Calculated properties

Compound	Space group	Case	Functional	Remark	Electron affinity χ [eV]	measured
TiHfO4	#31	(100) face, 5.8 Å thick film	vdW-DF-cx	-	3.57	-
WSeTe	-	atomically thin sheet	LDA	doubtful	3.55	-
InAlO3	#161	(11-20) face, 5.2 Å thick film	GGA-PBEsol	-	4.81	-
BP	#42	atomically thin sheet, 3L	LDA	-	4.76	-
Si2CN4	#41	(100) face, 8.3 Å thick film	HSE06@PBE	-	2.36	-
GaCuAsBr	#160	(11-20) face, 6.1 Å thick film	PBE+D4	-	4.28	-
GaInSSe	#160	atomically thin sheet, 2L	PBE+D3(BJ)	-	4.66	-
CuBaTeF	#129	(100) face, 6.5 Å thick film	MS2	-	2.11	-
beta-LiAsSe2	-	(010) face, 8.1 Å thick film	GGA-PBE	-	4.48	-
Na3SbS4	I-43m	(001) surface, 7.1 Å film	r²SCAN	-	3.99	-
MoSTe	R3m	sheet, 1 layer	LDA	doubtful	3.58	-
GaInSe2	-	neutral vacant Se site (VSe) (next to 3 Ga) in a sheet, 48-atom supercell	GGA-PBEsol	-	4.17	-
Al3P2As	#119	(100) face, 5.9 Å thick film	HSE06@PBE	-	4.90	-
rutile TiO2	-	(100) face, 9.2 Å thick film	HSE06	-	4.72	TiO2 (rutile, P42/mnm): electron affinity = 4 eV (single crystal, vacuum-reduced n-type, derived using Au work function 4.9 eV, Au Schottky barrier height)
HfO2	-	(100) film, about 9 Å thick, with Sn for the outermost Hf	GGA-PBEsol	-	4.89	-
Nb2O5	#59	(010) face, 12.9 Å thick film	GGA-PBEsol	-	4.58	Nb2O5 (phase not stated): electron affinity = 4.25 eV (from conduction band minimum versus vacuum)